First-principles data

Ga5PBi2Sb2 [R3m]; LDA; volume: 27.2 Å³ per atom
CuGeAsTe [R3m]; TM; volume: 24.0 Å³ per atom
MgY3O [Pm-3m]; PBEsol; volume: 21.8 Å³ per atom
SnZr3STe7 [P3m1]; rVV10; volume: 31.1 Å³ per atom
ScBi3As4O16 [P2]; r2SCAN; volume: 12.5 Å³ per atom
Au3Ag [Pmm2]; PBEsol; volume: 16.9 Å³ per atom
HfOHI [R-3m]; MACE-MPA-0+D3(BJ) (machine-learned potential); volume: 15.4 Å³ per atom
Hf2TaNbSiGe [C2/c]; PBEsol (remark: doubtful: it relaxed to a cell whose proportions differ from the given one's by over 8%); volume: 17.6 Å³ per atom